Computed values

Gd3Pt5 (space group #189), (10-11) slab
functional: r2SCAN+rVV10
electron work function: 3.5 eV

Heusler Ni2NbGa (space group Fm-3m), (311) surface, no spin
functional: DFT (r2SCAN)
electron work function: 4.5 eV

Co3Fe2Mn (space group #123), (110) slab
functional: DFT (r2SCAN)
electron work function: 4.8 eV

MoNb5 (space group #12), (11-1) slab
functional: DFT (r2SCAN)
electron work function: 3.8 eV

TcZr2 (space group #63), (010) slab
functional: DFT (r2SCAN)
electron work function: 2.8 eV

CeIr3 (space group #166), (01-15) slab
functional: DFT (r2SCAN)
electron work function: 3.9 eV

GeScV (space group #139), (001) slab
functional: DFT (r2SCAN)
electron work function: 2.9 eV

CaHf2N3 (space group #62), (203) slab
functional: DFT (r2SCAN)
electron work function: 1.8 eV

HfNi2Sb (space group #194), (11-20) slab, non-spin-polarized
functional: DFT (r2SCAN)
electron work function: 4.4 eV

B4Mo2Ti3W (space group #38), (010) slab
functional: DFT (r2SCAN)
electron work function: 3.8 eV

TaTe5 (space group #63), (010) slab
functional: vdW-DF-cx
electron work function: 4.3 eV

Al4Ta2Zr (space group #139), (101) slab
functional: DFT (r2SCAN)
electron work function: 4.6 eV

gamma-TiAl (space group P4/mmm), (100) surface
functional: DFT (r2SCAN)
electron work function: 4.4 eV

Rh2SnV (space group #139), (111) slab
functional: DFT (r2SCAN)
electron work function: 4.2 eV

Al5CuRh6 (space group #65), (132) slab
functional: DFT (r2SCAN)
electron work function: 4.8 eV

HfIr (space group #11), (001) slab
functional: DFT (r2SCAN)
electron work function: 4.1 eV

D022 Al3Zr, (112) slab
functional: DFT (r2SCAN)
electron work function: 3.9 eV
measured: Al3Zr (phase not stated): work function 3.31 eV (1400 K, approximate)

Bi3Ca5O (space group #193), (0001) slab
functional: DFT (r2SCAN)
electron work function: 3.2 eV

TbNi2B2C (space group I4/mmm), (112) surface, no spin
functional: DFT (r2SCAN)
electron work function: 4.0 eV

B4MnTi3 (space group #47), (013) slab
functional: DFT (r2SCAN)
electron work function: 4.4 eV

Ga4La3 (space group #148), (10-10) slab
functional: DFT (r2SCAN)
electron work function: 3.4 eV

Be2PtTa2 (space group #127), (211) slab
functional: DFT (r2SCAN)
electron work function: 4.5 eV

PbSn7 (space group #215), (110) slab
functional: DFT (r2SCAN)
electron work function: 4.1 eV

Hf3S6Sc (space group #12), (001) slab
functional: DFT-PBEsol
electron work function: 2.9 eV

Zr2CuSi2 (space group C2/m), (101) surface
functional: r2SCAN+rVV10
electron work function: 4.0 eV

Al4Ge2RhSm2 (space group #139), (001) slab
functional: DFT (r2SCAN)
electron work function: 2.5 eV

tsumoite (BiTe), (0001) slab
functional: r2SCAN+rVV10
electron work function: 4.6 eV

La2O3Y (space group #164), (10-12) slab
functional: r2SCAN+rVV10
electron work function: 2.7 eV

AlHf2 (space group #140), (201) slab
functional: DFT-PBEsol
electron work function: 3.9 eV

Hg3Th (space group #194), (30-31) slab
functional: DFT (r2SCAN)
electron work function: 3.8 eV

inverse perovskite Ca3NTl, (110) slab
functional: r2SCAN+rVV10
electron work function: 2.5 eV

IrAl3 (space group P63/mmc), (11-20) surface
functional: DFT (r2SCAN)
electron work function: 4.6 eV